Computed values

Formula  Space group  System  Functional  Remark  ν_res, lowest resonant scattering frequency of phonons, sharp or broad, from phase shifts [THz]
cubic gallium arsenide  -  Ti_{i}, charge state +1, 3 unpaired electrons  HSE06 (partly with r2SCAN force constants) + T-matrix  not checked against measurements; the defect's scattering is probably a little low; a charged defect's resonance can depend on the cell's size; leaves out scattering by the defect's spin or reorientation  3.7
4H-silicon carbide  -  N_{i}, 4H polytype, charge state -1  PBEsol (partly with r2SCAN force constants) + T-matrix  not checked against measurements; the defect's scattering is probably a little low; a charged defect's resonance can depend on the cell's size; from a small supercell, whose images affect the defect strongly  3.8
zinc-blende indium phosphide  F-43m  Bi_{In}, electrically neutral  HSE06 (partly with r2SCAN force constants) + T-matrix  not checked against measurements; from a small supercell, whose images affect the defect strongly  1.5
cubic diamond (carbon)  -  F_{C}, q = +2, 1 unpaired spin  r2SCAN + T-matrix  not checked against measurements; leaves out scattering by the defect's spin or reorientation  8.8
corundum (alumina)  -  Ga_{Al}, electrically neutral  HSE06 (partly with r2SCAN force constants) + T-matrix  not checked against measurements  5.9
beta-gallium oxide  C2/m  C_{i}, in the q = +4 charge state  HSE06 (partly with r2SCAN force constants) + T-matrix  not checked against measurements; the defect's scattering is probably a little low; a charged defect's resonance can depend on the cell's size; rough, as a distortion around the defect is nearly unstable  0.80
rutile tin dioxide  P42/mnm  Zr_{Sn}, electrically neutral  HSE06 (partly with r2SCAN force constants) + T-matrix  not checked against measurements  3.1
wurtzite indium nitride  -  Al_{In}, electrically neutral  PBEsol (partly with r2SCAN force constants) + T-matrix  not checked against measurements; the host's gap nearly or wholly closes in this functional  4.8
wurtzite AlN  P63mc  interstitial Fe, charge +2  r2SCAN + T-matrix  not checked against measurements; the defect's scattering is probably a little low; a charged defect's resonance can depend on the cell's size  7.0
MgO  Fm-3m  interstitial Zn, neutral  HSE06 (partly with r2SCAN force constants) + T-matrix  not checked against measurements  3.0
ZnInGaO4 (indium gallium zinc oxide)  R3m  Pb_{Zn}, ordered host, defect in charge state +2  HSE06 (partly with r2SCAN force constants) + T-matrix  not checked against measurements; the defect's scattering is probably a little low; a charged defect's resonance can depend on the cell's size; the real, disordered material conducts heat much less well  2.2